Compound  Space group  Case  Method  Remark  Result
alpha-Al$_2$O$_3$  -  interstitial W atom (W$_{\mathrm{i}}$), total magnetization (μB): 1 for q = +3, 2 for q = +2, metastable minimum for q = +3  DFT (r2SCAN)  one charge is never the lowest (negative U); the same atoms are lower as another defect; from an extrapolated curve; such barriers missed their lab check, and real ones can be far lower  classical thermal barrier for hole capture from the 1D configuration-coordinate model, starting charge state +2 0.39 eV
HfZrO4  Pc  Mg on Hf's site next to Sr on Hf's site, polar orthorhombic phase, Hf and Zr in alternate (001) planes, charge -1, spin 1/2, about C1 symmetry, nucleus: O with 1 O at 1.33 Å, 1 Mg at 2.04 Å, 1 Sr at 2.42 Å and 1 Zr at 2.50 Å, 1.33 Å from the atom with the most spin  hybrid DFT (HSE06)  this charge is never the stable one  ¹⁷O Fermi contact term -42.0 MHz; ¹⁷O anisotropic hfi parameter (A∥ − a)/2 -81.5 MHz; Voronoi spin population of the atom 0.444 electrons; local s-channel spin population (PAW-sphere projection) 0.008 electrons; spin-up minus spin-down p occupation in the atom's PAW sphere 0.382 electrons
CH$_4$* → CH$_3$* + H* on Si-terminated IrSi(011) (b < a < c) with 10.2 F nm⁻² preadsorbed  -  1.57 nm² of surface per periodic cell  rev-vdW-DF2  the layer has a lower arrangement that the search missed; the surface itself rearranges; the layer rearranges into a lower form than its reference; the search may have missed a lower arrangement of the layer; may include a further rebuilding of the surface; a reactant or product has no intact minimum  TS C···H distance (bond cleavage) 1.75 angstrom; imaginary frequency of the transition state (magnitude, rigid slab) 569 1/cm; transition-state net Bader charge of the adsorbate 0.11 e
Cl-terminated Si(100)-(2×1) (one Cl per dimer atom)  -  one impact of a neutral 25 eV Kr atom, incident along the surface normal, aim point 0.1 Å from the topmost Si, trajectory 0.75 Å from Cl (1.9 Å above the top) and 0.10 Å from a top Si, T = 0 K, at peak force on the projectile  DFT (r2SCAN)  not checked against measurements; one trajectory, not a mean  E$_{pot}$ − E$_{pot}$(slab at rest, projectile at ∞) 7.79 eV
hydroxylated (-111)-oriented monoclinic HfO$_2$ surface with 2.3 × 10¹⁴ terminal and 2.3 × 10¹⁴ bridging OH per cm²  -  band of the skeletal bend at Mo bonded to five F and two O (mixed with the skeletal bend at Hf bonded to F and six O; the higher in wavenumber of 2 such; one mode per cell) at the reacting site after the step O-H* + MoF6 → O-MoF5* + HF, cell covering 1.3 square nanometres  r²SCAN+rVV10  not checked against measurements; other bonds also changed, which the equation doesn't show; the product may have lower forms; less sure, as it couples to atoms that were held  surface-normal component of the infrared intensity per cell 16 km/mol
ZrO$_2$ + 6.25 at.% Nd (cation basis), orthorhombic Pbca, antipolar, with 1.56% of O sites empty to balance the dopant charge  -  ε$_{xx}$ = ε$_{yy}$ = +2% referred to the polar phase's (111) plane, this phase's own lowest-energy orientation, one SQS realization, Zr$_{30}$Nd$_2$O$_{63}$  DFT-PBEsol  not checked against measurements  energy relative to the polar orthorhombic Pca2_1 film -3.2 meV per formula unit
β-Si$_3$N$_4$(0001) surface terminated with 6.0 NH$_2$ and 6.0 NH per nm²  -  band of the Si-N stretch of NH bonded to Hf and Si (one mode per cell) at the reacting site after the step N-H* + Hf(NEtMe)4 → N-Hf(NEtMe)3* + HNEtMe, cell covering 1.5 square nanometres  r²SCAN+rVV10  the product may have lower forms  mean bond length ⟨r⟩ of the stretching bonds 1.704 angstrom; k$_∥$ (Cartesian, interatomic, along the bond) 20.8 eV/Å²; contribution of the assigned motion to the band 34 %
cleavage of the Sn–O bond of the tin silicate cluster model SnF$_3$-OSi(OH)$_3$ by OH⁻ in water  -  hydrolysis reaction, 3 additional explicit waters, etchant concentration 1 mol/L  LC-ωPBE-D3(BJ)/SMD//B3LYP-D4  this method missed its lab check; the change with temperature is unreliable; the metal has fewer neighbors than in many solids, so may react far more easily than its film; the metal may hold too few waters; ωB97M-V's barriers on metals are below measured ones; forms with a further bridge, which can be much lower, were left out  common logarithm of the transition-state theory (TST) rate per bond per second in 1 molar etchant at 80 °C 4.9